α-quartz SiO2(10-10) carrying 7.6 vicinal silanols per nm² of surface, reaction O-H* + AlMe3 → O-AlMe2* + CH4 (first ligand exchange), lateral cell area of 1.31 nm²
functional: ωB97M-V//r²SCAN+rVV10
remark: not checked against measurements
adsorption energy before reaction (negative if bound): -1.12 eV
reaction energy from separated reactants to separated products: -2.77 eV
E_rxn with the gaseous product still adsorbed, relative to the separated reactants: -2.94 eV
desorption energy of the volatile product: 0.17 eV

otherwise chlorine-terminated Si(001)-2×1 surface, reaction P(SiH3)3(g) → P(SiH3)2* + SiH3* (dissociative adsorption) at the two atoms of one dimer (bare Si and bare Si), lateral cell size 2.36 nm²
functional: rev-vdW-DF2//r²SCAN+rVV10
remark: not checked against measurements
reactant adsorption energy (negative if bound): -1.36 eV
product energy relative to the isolated reactants: -2.12 eV

β-phase Si3N4(0001) at coverages of 6.0 NH2 nm⁻² and 6.0 NH nm⁻², reaction N-SiH(NMe2)2* + N → N-Si(NMe2)2* + NH (hydrogen abstraction by a radical; following N-H* + SiH(NMe2)3 → N-SiH(NMe2)2* + HNMe2; the grafted Si is bonded to one NH of the surface), lateral cell size 1.50 nm²
functional: rev-vdW-DF2//r²SCAN+rVV10
remark: not checked against measurements; no other adsorption site was searched
reactant adsorption energy (negative if bound): -0.16 eV

H-covered Ge(110) with one adatom bound to each topmost Ge, etch step (*Ge)(*GeH)2Ge• + CH3F(g) → (*Ge)(*GeH)2GeF + CH3(g) (the dangling bond taking F from CH3F), 1.36 nm² slab model
functional: RPBE//r²SCAN+rVV10
remark: not checked against measurements
reactant adsorption energy (negative if bound): 0.08 eV
reaction energy from separated reactants to separated products: 0.17 eV
energy of reaction from infinitely separated reactants to surface-bound products prior to desorption: 0.22 eV
E_des of the gaseous product: -0.05 eV